We ran r²SCAN on a two-dimensional structure of Bi2SeTe2 and found that its electron affinity is 4.4 eV. We ran DFT-LDA on a sheet of InGaSSe (two layers, turned 180°, Se over Ga) and found that its electron affinity is 4.9 eV. We ran rev-vdW-DF2 on a two-dimensional structure of molybdenum ditelluride (bilayer, parallel stacking, Te over Te) and found that its electron affinity is 4.0 eV. We ran HSE on a two-dimensional structure of PtSSe (180°-twisted bilayer, Se-on-S stacking) (remark: doubtful) and found that its electron affinity is 5.3 eV.